First-principles data

Ti3Ni4Ge2Sn2 in Immm by r²SCAN → calculated energy band gap 0.00 eV
CuInS<sub>2</sub> in Pnma by HSE03+SOC → calculated energy band gap 1.22 eV [measured: CuInS2 (phase not stated): band gap = 1.45 eV (photocathode material)]
Nb<sub>3</sub>V<sub>3</sub>Pt<sub>2</sub> in R32 by HSE06 → calculated energy band gap 0.00 eV
Sr4Cu2O4BrClI2 in Amm2 by BEEF-vdW → calculated energy band gap 0.00 eV
HfZr3Pt4Al2Bi2 in C2 by HSE06 → calculated energy band gap 1.25 eV
Sc<sub>5</sub>SnBi<sub>4</sub> in I4/m, (110) slab, film thickness 19.8 Å by HSE06 → calculated energy band gap 0.00 eV
BaCaZn2Sn2 in P-3m1 by PBEsol → calculated energy band gap 0.00 eV
Y4SiAs2Se in I-4m2 by HSE06 → calculated energy band gap 0.00 eV